DFT results

Calculations on Ba₅Zn₅Ga₂ [C2/m] with r²SCAN yield a number of electrons in occupied 5p states per Ba atom of 6.0, a centroid of the occupied Ba 5p PDOS (E_F = 0) of -14.11 eV, a number of electrons in occupied 3d states per Zn atom of 10, a centroid of the occupied Zn 3d PDOS (E_F = 0) of -7.33 eV, a number of electrons in occupied 4s states per Ga atom of 1.7 and a centroid of the occupied Ga 4s PDOS (E_F = 0) of -5.87 eV.